Formula, Symmetry, Case, Functional, Result
K2Cu4Nb2TeSe7, Cm, far pair, HSE06, calculated maximum gap around the Fermi energy 2.220 eV; calculated electronic gap between occupied and empty levels 2.220 eV; pair interaction energy (negative = attractive) -0.007 eV
InGa2Al3As6, R3, "Si_As (site 2 of 4), 1 in 24", rev-vdW-DF2, calculated maximum gap around the Fermi energy 0.657 eV; calculated electronic gap between occupied and empty levels 0.000 eV
InAl2BP4, Pm, "neutral In_B, 32-atom cell", r²SCANh, calculated maximum gap around the Fermi energy 1.623 eV; calculated electronic gap between occupied and empty levels 1.623 eV
GeSi4C4Sn, I-4, "neutral Si-on-Sn antisite, 40-atom cell", r²SCAN+rVV10, calculated maximum gap around the Fermi energy 1.249 eV; calculated electronic gap between occupied and empty levels 1.249 eV
FrLiMgTe2, I-4m2, "neutral Va_Mg, 25-atom cell", DD-r²SCANH, calculated maximum gap around the Fermi energy 2.611 eV; calculated electronic gap between occupied and empty levels 0.000 eV; net spin magnetisation per cell 2 μB; maximum site-projected spin moment 0.289 μB
BaSnNb2O8, P-1, "neutral O vacancy (site 2 of 3), 36-atom cell", r2SCAN, calculated maximum gap around the Fermi energy 2.951 eV; calculated electronic gap between occupied and empty levels 1.489 eV
Mg4CdTe5, Cm, -, HSE06, calculated maximum gap around the Fermi energy 2.534 eV; calculated electronic gap between occupied and empty levels 2.534 eV
BeZn2STe2, P63mc, "Se_S, 1 in 8", HISS, calculated maximum gap around the Fermi energy 1.891 eV; calculated electronic gap between occupied and empty levels 1.891 eV